When CaNiAs2O7 (space group P21/c) is calculated with r2SCAN+U, the electron DOS effective mass is 0.58 mₑ, the conduction-band effective DOS at 300 K is 1.1e+19 cm^-3, the CB1–CB2 separation within the CBM spin channel is 0.26 eV, the valence-band hole effective mass is 26 mₑ, the hole density-of-states effective mass is 20 mₑ and the effective DOS N_v (T = 300 K) is 2.3e+21 cm^-3.
We ran DFT (r2SCAN) on Pa6UN12 (space group R-3) and found that its electron DOS effective mass is 7.8 mₑ, its conduction-band effective DOS at 300 K is 5.5e+20 cm^-3, its E_CB2 − E_CB1 is 0.23 eV, its valence-band hole effective mass is 2.9 mₑ, its hole density-of-states effective mass is 8.2 mₑ and its effective DOS N_v (T = 300 K) is 5.9e+20 cm^-3.
We ran DFT (r2SCAN) on TiAlYO5 (space group Pbam, no. 55) and found that its electron DOS effective mass is 2.0 mₑ, its conduction-band effective DOS at 300 K is 7e+19 cm^-3, its E_CB2 − E_CB1 is 0.13 eV, its valence-band hole effective mass is 8.2 mₑ, its hole density-of-states effective mass is 8.5 mₑ and its effective DOS N_v (T = 300 K) is 6.2e+20 cm^-3.
We ran DFT (r2SCAN) on alpha-sodium aluminate and found that its electron DOS effective mass is 0.42 mₑ, its conduction-band effective DOS at 300 K is 6.7e+18 cm^-3, its E_CB2 − E_CB1 is 3.44 eV, its valence-band hole effective mass is 3.0 mₑ, its hole density-of-states effective mass is 12 mₑ and its effective DOS N_v (T = 300 K) is 9.9e+20 cm^-3.
We ran r2SCAN+rVV10 on TiLi2Na2Se4 (space group I-42m, no. 121) and found that its electron DOS effective mass is 3.8 mₑ, its conduction-band effective DOS at 300 K is 1.9e+20 cm^-3, its E_CB2 − E_CB1 is 0.01 eV, its valence-band hole effective mass is 2.7 mₑ, its hole density-of-states effective mass is 9.2 mₑ and its effective DOS N_v (T = 300 K) is 7e+20 cm^-3.
We ran r2SCAN+U on Ni2CoO5B (space group Pbam, no. 55) and found that its electron DOS effective mass is 1.7 mₑ, its conduction-band effective DOS at 300 K is 5.6e+19 cm^-3, its CB1–CB2 separation within the CBM spin channel is 0.02 eV, its separation between the spin-up and spin-down conduction band minima is 0.15 eV, its valence-band hole effective mass is 1.9 mₑ and its hole density-of-states effective mass is 1.2 mₑ.
When Na2CeYF8 (space group I-4m2) is calculated with r2SCAN+U, the electron DOS effective mass is 25 mₑ, the conduction-band effective DOS at 300 K is 3.2e+21 cm^-3, the CB1–CB2 separation within the CBM spin channel is 0.01 eV, the separation between the spin-up and spin-down conduction band minima is 0.87 eV, the hole density-of-states effective mass is 32 mₑ and the effective DOS N_v (T = 300 K) is 4.4e+21 cm^-3.
When Mo6BaO10 (space group Pnma, no. 62) is calculated with r2SCAN+U, the electron DOS effective mass is 2.6 mₑ, the conduction-band effective DOS at 300 K is 1e+20 cm^-3, the CB1–CB2 separation within the CBM spin channel is 0.00 eV, the separation between the spin-up and spin-down conduction band minima is 0.12 eV, the valence-band hole effective mass is 6.1 mₑ and the hole density-of-states effective mass is 7.7 mₑ.
We ran r2SCAN+rVV10 on C4H8CdF4MoN2O4 (space group P3221, no. 154) and found that its electron DOS effective mass is 20 mₑ, its conduction-band effective DOS at 300 K is 2.2e+21 cm^-3, its E_CB2 − E_CB1 is 0.00 eV, its valence-band hole effective mass is 3.1 mₑ, its hole density-of-states effective mass is 2.7 mₑ and its effective DOS N_v (T = 300 K) is 1.1e+20 cm^-3.
When AlBi3Sb2O11 (space group Pc, no. 7) is calculated with DFT (r2SCAN), the electron DOS effective mass is 3.5 mₑ, the conduction-band effective DOS at 300 K is 1.6e+20 cm^-3, the E_CB2 − E_CB1 is 0.00 eV, the valence-band hole effective mass is 6.4 mₑ, the hole density-of-states effective mass is 5.4 mₑ and the effective DOS N_v (T = 300 K) is 3.2e+20 cm^-3.
When HoNa3Cl6 (space group P21/c, no. 14) is calculated with r2SCAN+rVV10, the electron DOS effective mass is 12 mₑ, the conduction-band effective DOS at 300 K is 1e+21 cm^-3, the E_CB2 − E_CB1 is 0.00 eV, the valence-band hole effective mass is 3.8 mₑ, the hole density-of-states effective mass is 4.5 mₑ and the effective DOS N_v (T = 300 K) is 2.4e+20 cm^-3.
We ran DFT (r2SCAN) on NpO5P (space group Pnma, no. 62) and found that its electron DOS effective mass is 12 mₑ, its conduction-band effective DOS at 300 K is 1e+21 cm^-3, its CB1–CB2 separation within the CBM spin channel is 0.00 eV, its valence-band hole effective mass is 16 mₑ, its hole density-of-states effective mass is 22 mₑ and its effective DOS N_v (T = 300 K) is 2.6e+21 cm^-3.
When RuCuSr2O6 (space group Cm, no. 8) is calculated with DFT (r2SCAN), the electron DOS effective mass is 9.0 mₑ, the conduction-band effective DOS at 300 K is 6.8e+20 cm^-3, the CB1–CB2 separation within the CBM spin channel is 0.10 eV, the valence-band hole effective mass is 2.7 mₑ, the hole density-of-states effective mass is 7.3 mₑ and the effective DOS N_v (T = 300 K) is 4.9e+20 cm^-3.
We ran r2SCAN+rVV10 on InYSeS (space group P-6m2, no. 187) and found that its electron DOS effective mass is 0.86 mₑ, its conduction-band effective DOS at 300 K is 2e+19 cm^-3, its E_CB2 − E_CB1 is 0.46 eV, its valence-band hole effective mass is 0.30 mₑ, its hole density-of-states effective mass is 0.33 mₑ and its effective DOS N_v (T = 300 K) is 4.7e+18 cm^-3.
We ran r2SCAN+rVV10 on C2H20CuLi2N6O22P6 (space group P-1, no. 2) and found that its electron DOS effective mass is 13 mₑ, its conduction-band effective DOS at 300 K is 1.2e+21 cm^-3, its CB1–CB2 separation within the CBM spin channel is 3.09 eV, its separation between the spin-up and spin-down conduction band minima is 3.09 eV, its hole density-of-states effective mass is 14 mₑ and its effective DOS N_v (T = 300 K) is 1.3e+21 cm^-3.
We ran r2SCAN+rVV10 on MnRb2Te2 (space group Ibam, no. 72) and found that its electron DOS effective mass is 3.0 mₑ, its conduction-band effective DOS at 300 K is 1.3e+20 cm^-3, its CB1–CB2 separation within the CBM spin channel is 0.01 eV, its valence-band hole effective mass is 5.8 mₑ, its hole density-of-states effective mass is 8.2 mₑ and its effective DOS N_v (T = 300 K) is 5.9e+20 cm^-3.
We ran r2SCAN+U on MnLi8O6 (space group R-3, no. 148) and found that its electron DOS effective mass is 4.7 mₑ, its conduction-band effective DOS at 300 K is 2.5e+20 cm^-3, its CB1–CB2 separation within the CBM spin channel is 0.19 eV, its separation between the spin-up and spin-down conduction band minima is 1.08 eV, its valence-band hole effective mass is 3.4 mₑ and its hole density-of-states effective mass is 3.8 mₑ.
When Ni2La2O5 (space group C2/c, no. 15) is calculated with r2SCAN+U, the electron DOS effective mass is 2.9 mₑ, the conduction-band effective DOS at 300 K is 1.2e+20 cm^-3, the CB1–CB2 separation within the CBM spin channel is 0.08 eV, the valence-band hole effective mass is 3.4 mₑ, the hole density-of-states effective mass is 4.0 mₑ and the effective DOS N_v (T = 300 K) is 2e+20 cm^-3.
We ran r2SCAN+rVV10 on Cs2Li2PaS4 (space group C2/m) and found that its electron DOS effective mass is 5.5 mₑ, its conduction-band effective DOS at 300 K is 3.3e+20 cm^-3, its CB1–CB2 separation within the CBM spin channel is 0.13 eV, its hole density-of-states effective mass is 26 mₑ, its effective DOS N_v (T = 300 K) is 3.3e+21 cm^-3 and its splitting between the top valence band and the next same-spin band is 2.00 eV.
When AlYBa2S5 (space group Cmc21, no. 36) is calculated with r2SCAN+rVV10, the electron DOS effective mass is 0.56 mₑ, the conduction-band effective DOS at 300 K is 1.1e+19 cm^-3, the E_CB2 − E_CB1 is 0.41 eV, the valence-band hole effective mass is 1.6 mₑ, the hole density-of-states effective mass is 2.0 mₑ and the effective DOS N_v (T = 300 K) is 7.3e+19 cm^-3.
When YO (space group Pmmn) is calculated with DFT (r2SCAN), the electron DOS effective mass is 5.5 mₑ, the conduction-band effective DOS at 300 K is 3.3e+20 cm^-3, the CB1–CB2 separation within the CBM spin channel is 0.39 eV, the valence-band hole effective mass is 1.7 mₑ, the hole density-of-states effective mass is 3.2 mₑ and the effective DOS N_v (T = 300 K) is 1.5e+20 cm^-3.
We ran r2SCAN+rVV10 on Li(NH3)2NH2 (space group C2221) and found that its electron DOS effective mass is 0.49 mₑ, its conduction-band effective DOS at 300 K is 8.6e+18 cm^-3, its E_CB2 − E_CB1 is 2.14 eV, its valence-band hole effective mass is 9.3 mₑ, its hole density-of-states effective mass is 19 mₑ and its effective DOS N_v (T = 300 K) is 2e+21 cm^-3.
We ran r2SCAN+rVV10 on ScAgSrTe2Se (space group Cmcm, no. 63) and found that its electron DOS effective mass is 0.73 mₑ, its conduction-band effective DOS at 300 K is 1.6e+19 cm^-3, its E_CB2 − E_CB1 is 0.09 eV, its valence-band hole effective mass is 0.40 mₑ, its hole density-of-states effective mass is 0.49 mₑ and its effective DOS N_v (T = 300 K) is 8.6e+18 cm^-3.
We ran r2SCAN+rVV10 on Ba3Sb2Se7 (space group C2/c, no. 15) and found that its electron DOS effective mass is 1.8 mₑ, its conduction-band effective DOS at 300 K is 6.2e+19 cm^-3, its E_CB2 − E_CB1 is 0.00 eV, its valence-band hole effective mass is 4.4 mₑ, its hole density-of-states effective mass is 6.0 mₑ and its effective DOS N_v (T = 300 K) is 3.7e+20 cm^-3.